According to r²SCAN+rVV10, a (01$\bar{1}$5)-oriented surface of AsF$_{5}$ (space group R32) has an ionization potential (IP) of 10.58 eV. According to r²SCANh, the potassium nickel oxide KNiO$_{2}$ (space group C2/m) has a calculated E$_{g}$^dir of 2.44 eV, a ρ$_{calc}$ of 3.16 g/cm³ and a ΔE vs. competing phases of -3 meV/atom. According to r²SCAN+rVV10, intermetallic ScHfMnCo$_{3}$ (space group R3m) has a bulk modulus K of 140 GPa. At the r2SCAN level, Mn2PtAl (space group Pnma) shows a largest atomic magnetic moment of 3.77 μB, a J$_{s}$ of 0.03 T, a magnitude of the spin polarisation of the Fermi-level density of states of 2 % and an E(lowest non-FM order) − E(FM) of -66 meV per magnetic atom. At the r2SCAN level, the bismuth aluminum oxide BiAlO$_{3}$ (space group Pnma) (no spin) shows a V/N of 13.3 Å³/atom. According to r²SCAN+rVV10, Ga$_{3}$SbSeS$_{2}$ (space group Cm) has a V/N of 23.9 Å³/atom. At the r²SCAN+rVV10 level, the lanthanum yttrium hafnium selenide LaYHfSe$_{5}$ (space group P2$_{1}$2$_{1}$2$_{1}$) shows an E$_{form}$ of -1.99 eV atom⁻¹. As measured, Cu3SbS4 (I-42m) has a band gap of 0.74 eV (famatinite, 298 K). According to HSE06, famatinite (Cu$_{3}$SbS$_{4}$) has a calculated VBM–CBM gap of 0.43 eV.